harmonic transition-state theory on rev-vdW-DF2 predicts that the reaction SiHN(C(CH3)(NCH3))(CH3)* → SiN(C(CH3)(NCH3))(CH3)* + H* on Ni(111) (remark: this method missed its lab check on barriers) has a log10(kf/s⁻¹) at 200 °C of 9.3, a log10(kf/s⁻¹) at 300 °C of 9.9, a log10(kf/s⁻¹) at 400 °C of 10.3 and a base-10 logarithm of the per-site reverse rate constant in s⁻¹ at 300 °C and unit coverages of 6.4. harmonic transition-state theory on RPBE//rev-vdW-DF2 gives the reaction Ru(cyclo[C(CHCH3)CHCHCHCH])(EtCp)* → Ru(EtCp)* + cyclo[C(CHCH3)CHCHCHCH]* on Ru(0001) a log10(kf/s⁻¹) at 200 °C of 11.3, a log10(kf/s⁻¹) at 300 °C of 11.6, a log10(kf/s⁻¹) at 400 °C of 11.9 and a base-10 logarithm of the per-site reverse rate constant in s⁻¹ at 300 °C and unit coverages of 1.1.